DFT results

crystal & system & theory & remark & result \\
\hline
amorphous In-Ga oxide (In:Ga = 2:1) & O atom (neighbours Ga at 1.89 Å (which has 5 O), In at 2.11 Å (5 O), In at 2.27 Å (6 O), In at 2.40 Å (6 O)), defect-free, quenched sample 8, 1 eV broadening, energy scale calibrated to ZnO's measured peak & LAK with a full core hole on r2SCAN geometries & not checked against measurements; a learned potential made the glass & X-ray absorption cross-section σ at O K-edge peak 1 of 3 1.02 Mb; oxygen K-edge photoabsorption cross section at peak 2 of 3 0.73 Mb; O K-edge XANES peak cross-section (peak 3 of 3) 0.62 Mb \\
amorphous In-Ga-Zn oxide (In:Ga:Zn = 5:1:3) & O atom (neighbours Zn at 2.11 Å (which has 5 O), In at 2.11 Å (5 O), Zn at 2.12 Å (5 O), In at 2.21 Å (6 O)), defect-free, quenched sample 5, 1 eV broadening, energy scale calibrated to ZnO's measured peak & r2SCAN with a full core hole & not checked against measurements; a learned potential made the glass & X-ray absorption cross-section σ at O K-edge peak 1 of 3 0.88 Mb; oxygen K-edge photoabsorption cross section at peak 2 of 3 0.74 Mb; O K-edge XANES peak cross-section (peak 3 of 3) 0.39 Mb \\
non-crystalline In–Ga–Zn oxide with [In]:[Ga]:[Zn] = 1:2:1 & O atom (neighbours Ga at 1.80 Å (which has 4 O), Ga at 1.97 Å (5 O), Zn at 2.03 Å (4 O), Zn at 2.49 Å (5 O); 2.17 Å from the defect) at an O vacancy (charge +2; the missing O was bonded to 2 Ga and 2 Zn; nearest metals Ga at 2.1 Å, Zn at 2.2 Å, Zn at 2.5 Å, Ga at 2.6 Å and Ga at 3.4 Å), 1 eV broadening, energy scale calibrated to ZnO's measured peak & LAK with a full core hole on r2SCAN geometries & not checked against measurements; a learned potential made the glass & X-ray absorption cross-section σ at O K-edge peak 1 of 3 1.01 Mb; oxygen K-edge photoabsorption cross section at peak 2 of 3 0.79 Mb; O K-edge XANES peak cross-section (peak 3 of 3) 0.41 Mb \\
underdense amorphous InGaZnO4 of density 4.75 g/cm³ & O atom (neighbours Zn at 1.89 Å (which has 4 O), Zn at 2.01 Å (4 O), In at 2.07 Å (5 O)), defect-free, quenched sample 7, 1 eV broadening, energy scale calibrated to ZnO's measured peak & r2SCAN with a full core hole & not checked against measurements; a learned potential made the glass & X-ray absorption cross-section σ at O K-edge peak 1 of 2 0.94 Mb; oxygen K-edge photoabsorption cross section at peak 2 of 2 0.55 Mb \\
amorphous gallium zinc oxide with an atomic Ga:Zn ratio of 1:2 & O atom (neighbours Zn at 1.90 Å (which has 4 O), Zn at 1.90 Å (4 O), Zn at 1.91 Å (4 O)), defect-free, quenched sample 3, 1 eV broadening, energy scale calibrated to ZnO's measured peak & r2SCAN with a full core hole & not checked against measurements; a learned potential made the glass & X-ray absorption cross-section σ at O K-edge peak 1 of 3 0.84 Mb; oxygen K-edge photoabsorption cross section at peak 2 of 3 0.89 Mb; O K-edge XANES peak cross-section (peak 3 of 3) 0.50 Mb \\
amorphous Ga-Zn oxide (Ga:Zn = 1:1) & O atom (neighbours Ga at 1.83 Å (which has 4 O), Ga at 1.90 Å (4 O), Ga at 1.93 Å (5 O)), defect-free, quenched sample 7, 1 eV broadening, energy scale calibrated to ZnO's measured peak & r2SCAN with a full core hole & not checked against measurements; a learned potential made the glass & X-ray absorption cross-section σ at O K-edge peak 1 of 3 1.19 Mb; oxygen K-edge photoabsorption cross section at peak 2 of 3 1.16 Mb; O K-edge XANES peak cross-section (peak 3 of 3) 0.71 Mb \\
amorphous In-Ga-Zn oxide (In:Ga:Zn = 4:1:1) & O atom (neighbours In at 2.04 Å (which has 5 O), In at 2.10 Å (5 O), In at 2.11 Å (5 O), In at 2.44 Å (7 O)), defect-free, quenched sample 7, rearranged to a lower form, 1 eV broadening, energy scale calibrated to ZnO's measured peak & r2SCAN with half a core hole & not checked against measurements; a learned potential made the glass & X-ray absorption cross-section σ at O K-edge peak 1 of 2 1.05 Mb; oxygen K-edge photoabsorption cross section at peak 2 of 2 0.98 Mb \\
amorphous indium zinc oxide with an atomic In:Zn ratio of 2:1 & O atom (neighbours Zn at 1.98 Å (which has 4 O), In at 2.11 Å (5 O), In at 2.16 Å (5 O), In at 2.22 Å (5 O)), defect-free, quenched sample 4, 1 eV broadening, energy scale calibrated to ZnO's measured peak & r2SCAN with half a core hole & not checked against measurements; a learned potential made the glass & X-ray absorption cross-section σ at O K-edge peak 1 of 2 1.40 Mb; oxygen K-edge photoabsorption cross section at peak 2 of 2 0.91 Mb \\
amorphous indium zinc oxide with an atomic In:Zn ratio of 5:1 & O atom (neighbours Zn at 1.95 Å (which has 4 O), In at 2.16 Å (5 O), In at 2.17 Å (6 O), In at 2.47 Å (5 O)), defect-free, quenched sample 5, 1 eV broadening, energy scale calibrated to ZnO's measured peak & LAK with a full core hole on r2SCAN geometries & not checked against measurements; a learned potential made the glass & X-ray absorption cross-section σ at O K-edge peak 1 of 3 1.38 Mb; oxygen K-edge photoabsorption cross section at peak 2 of 3 0.66 Mb; O K-edge XANES peak cross-section (peak 3 of 3) 0.46 Mb \\
non-crystalline In–Ga–Zn oxide with [In]:[Ga]:[Zn] = 3:1:1 & O atom (neighbours In at 2.09 Å (which has 6 O), In at 2.12 Å (6 O), In at 2.15 Å (6 O)), defect-free, quenched sample 5, 1 eV broadening, energy scale calibrated to ZnO's measured peak & r2SCAN with half a core hole & not checked against measurements; a learned potential made the glass & X-ray absorption cross-section σ at O K-edge peak 1 of 2 1.13 Mb; oxygen K-edge photoabsorption cross section at peak 2 of 2 1.07 Mb \\
amorphous indium gallium oxide with an atomic In:Ga ratio of 1:5 & O atom (neighbours Ga at 1.78 Å (which has 4 O), Ga at 1.78 Å (4 O)), defect-free, quenched sample 6, 1 eV broadening, energy scale calibrated to ZnO's measured peak & LAK with a full core hole on r2SCAN geometries & not checked against measurements; a learned potential made the glass & X-ray absorption cross-section σ at O K-edge peak 1 of 4 0.89 Mb; oxygen K-edge photoabsorption cross section at peak 2 of 4 0.85 Mb; O K-edge XANES peak cross-section (peak 3 of 4) 0.81 Mb; σ_abs at the 4th of 4 O K-edge maxima 0.49 Mb \\
non-crystalline In–Ga–Zn oxide with [In]:[Ga]:[Zn] = 4:2:3 & O atom (neighbours Ga at 1.90 Å (which has 4 O), Zn at 1.96 Å (4 O), In at 2.13 Å (5 O), Zn at 2.14 Å (4 O); 2.1 Å from the defect) at an O vacancy (charge +2; the missing O was bonded to 1 Ga and 2 Zn; nearest metals Zn at 2.0 Å, Ga at 2.1 Å, Zn at 2.3 Å, In at 3.5 Å and Ga at 3.6 Å), 1 eV broadening, energy scale calibrated to ZnO's measured peak & r2SCAN with half a core hole & not checked against measurements; a learned potential made the glass & X-ray absorption cross-section σ at O K-edge peak 1 of 3 1.20 Mb; oxygen K-edge photoabsorption cross section at peak 2 of 3 0.78 Mb; O K-edge XANES peak cross-section (peak 3 of 3) 0.75 Mb \\
amorphous gallium zinc oxide with an atomic Ga:Zn ratio of 5:1 & O atom (neighbours Ga at 1.88 Å (which has 5 O), Ga at 1.88 Å (4 O), Ga at 1.97 Å (5 O)), defect-free, quenched sample 1, 1 eV broadening, energy scale calibrated to ZnO's measured peak & r2SCAN with half a core hole & not checked against measurements; a learned potential made the glass & X-ray absorption cross-section σ at O K-edge peak 1 of 3 1.42 Mb; oxygen K-edge photoabsorption cross section at peak 2 of 3 1.26 Mb; O K-edge XANES peak cross-section (peak 3 of 3) 0.67 Mb \\
non-crystalline In–Ga–Zn oxide with [In]:[Ga]:[Zn] = 5:1:6 & O atom (neighbours In at 2.09 Å (which has 5 O), Zn at 2.09 Å (5 O), In at 2.15 Å (6 O), In at 2.20 Å (6 O)), defect-free, quenched sample 7, 1 eV broadening, energy scale calibrated to ZnO's measured peak & r2SCAN with a full core hole & not checked against measurements; a learned potential made the glass & X-ray absorption cross-section σ at O K-edge peak 1 of 3 0.64 Mb; oxygen K-edge photoabsorption cross section at peak 2 of 3 0.79 Mb; O K-edge XANES peak cross-section (peak 3 of 3) 0.84 Mb \\
non-crystalline In–Ga–Zn oxide with [In]:[Ga]:[Zn] = 1:4:1 & O atom (neighbours Ga at 1.83 Å (which has 4 O), Ga at 1.87 Å (4 O), Ga at 2.02 Å (6 O); 3.39 Å from the defect) at an O vacancy (charge +2; the missing O was bonded to 1 In and 2 Ga; nearest metals Ga at 2.6 Å, In at 2.7 Å, Ga at 3.1 Å, Ga at 3.3 Å and Zn at 3.4 Å), 1 eV broadening, energy scale calibrated to ZnO's measured peak & r2SCAN with half a core hole & not checked against measurements; a learned potential made the glass; includes a lasting rearrangement of the glass & X-ray absorption cross-section σ at O K-edge peak 1 of 3 1.23 Mb; oxygen K-edge photoabsorption cross section at peak 2 of 3 1.21 Mb; O K-edge XANES peak cross-section (peak 3 of 3) 1.22 Mb \\
a-In2O3 & O atom (neighbours In at 2.11 Å (which has 5 O), In at 2.18 Å (5 O), In at 2.27 Å (6 O), In at 2.27 Å (6 O); 2.71 Å from the defect) at an O vacancy (charge 0; the missing O was bonded to 4 In; nearest metals In at 2.0 Å, In at 2.1 Å, In at 2.3 Å, In at 2.8 Å and In at 3.4 Å), 1 eV broadening, energy scale calibrated to ZnO's measured peak & LAK with a full core hole on r2SCAN geometries & not checked against measurements; a learned potential made the glass; the structure isn't a minimum in HSE06; it may ionize in a larger cell & X-ray absorption cross-section σ at O K-edge peak 1 of 2 1.25 Mb; oxygen K-edge photoabsorption cross section at peak 2 of 2 0.68 Mb \\